Calculated properties

r²SCAN gives the I2-type BSF on (0001) in AlN [P6₃mc] (normal strain of +3% across the plane (positive = tensile), σ⊥ held at the resulting value and its work included) a normal displacement across the fault (positive for expansion) of 0.045 angstrom and a potential energy offset for electrons across the fault, cation-face side minus anion-face side of -0.415 eV.